Computed values

Crystal & Case & Functional & Remark & Mean energy of the minority-spin Ta d level in the conduction band (above the valence band edge) [eV] & Bottom of the minority-spin Ta d level in the conduction band (above the valence band edge) [eV] & Top of the minority-spin Ta d level in the conduction band (above the valence band edge) [eV] & Filling of the minority-spin Ta d level in the conduction band [%] & Share on Ta of the minority-spin Ta d level in the conduction band [%] \\
\hline
β-Ga₂O₃:Ta (C2/m) with [Ta] = 3.2×10²¹ cm⁻³ (8.33% of the Ga sites) & ordered array of neutral impurities, 6 nearest-neighbor O, pure host's r2SCAN lattice, local symmetry C_s, spin-orbit coupling neglected & TASK on r2SCAN geometries & not checked against measurements; dopant states pin the Fermi level, so the carrier count is an estimate & 7.36 & 6.91 & 8.06 & 0.0 & 58 \\